Compound	Case	Theory	Remark	Result
a free-standing (110) film of 6 cation layers cut from tetragonal (P42/nmc) HfO2	indexed on a 3.6 × 3.6 × 5.2 Å cell, at +3% biaxial strain, bare, held to its symmetry	one-shot HSE06 on r²SCAN+rVV10 orbitals and geometries	not checked against measurements; keeps its phase only while its symmetry is held; the k-mesh can miss a band edge	electron affinity E_vac − EC (bulk EC, avg. of both faces) 2.44 eV
a free-standing (010) film of 6 cation layers cut from polar orthorhombic (Pca21) ZrO2	polar axis c, with 2 HF taken up on each face per 27 Å² cell	r²SCAN+rVV10	not checked against measurements; sensitive to the arrangement of H; the k-mesh can miss a band edge	electron affinity from the bulk band edge for the surface with the higher vacuum level 2.90 eV; bulk-based EA of the surface with the lower E_vac 2.75 eV
unsupported 6-cation-layer Hf₀.₅Zr₀.₅O₂ (001) slab cleaved from the centrosymmetric orthorhombic Pbcn phase	indexed on a 5.0 × 5.7 × 5.2 Å cell, Hf and Zr in alternate planes, bare	one-shot HSE06 on r²SCAN+rVV10 orbitals and geometries	not checked against measurements; the k-mesh can miss a band edge	electron affinity E_vac − EC (bulk EC, avg. of both faces) 1.94 eV
unsupported (101) slab of rutile TiO₂ (space group P42/mnm) containing 3 cation layers	bare	one-shot HSE06 on r²SCAN+rVV10 orbitals and geometries	not checked against measurements; one-shot gaps come out too wide in this compound; the k-mesh can miss a band edge	electron affinity E_vac − EC (bulk EC, avg. of both faces) 3.76 eV
unsupported w-AlN(0001) film (P6_3mc, 4 cation layers)	2×2 cell, with 3 × (OH⁻ added on the positive face and H⁺ added on the negative face) per 33 Å² cell	HSE06 on r²SCAN+rVV10 geometries	not checked against measurements; sensitive to the arrangement of H; the k-mesh can miss a band edge	bulk-referenced electron affinity (positive polarization face) 0.54 eV; χ (bulk CBM, P⁻ surface) -0.67 eV
a free-standing (110) film of 10 cation layers cut from rock salt (Fm-3m) MgO	2×2 cell, with 1 × (O replaced by 2 Cl) on each face per 50 Å² cell	one-shot HSE06 on r²SCAN+rVV10 orbitals and geometries	not checked against measurements; the k-mesh can miss a band edge	electron affinity E_vac − EC (bulk EC, avg. of both faces) 1.27 eV